DFT results

Task: estimate the HSE06 ΔSCF on r2SCAN+rVV10 geometries result for a surface Ti atom (bonded to 5 O, and to N of the adsorbate; 0.7 Å below the adsorbate-free surface's top heavy atom) beside intact adsorbed NH3 on pristine (101) facet of anatase TiO2 (surface coverage 0.86 nm⁻²) (remark: less sure for a transition metal in a compound).
Answer: Ti 2p3/2 CLS relative to the substrate component -0.01 eV

Task: estimate the r2SCAN ΔSCF on r2SCAN+rVV10 geometries result for a surface Ti atom (bonded to 5 N, and to Cl of the adsorbate; level with the adsorbate-free surface's top heavy atom; one of 3 alike) beside intact adsorbed MoOCl4 on clean (100) surface of TiN (surface coverage 0.86 nm⁻²) (remark: its lab check passed, but had no case like this; partly dissociated, with a bond stretched by over 18%; may be in another magnetic state; may include a change of magnetic state).
Answer: Ti 2p3/2 CLS relative to the substrate component -0.74 eV and Ti 2p3/2 final-state shift vs. the substrate line -1.11 eV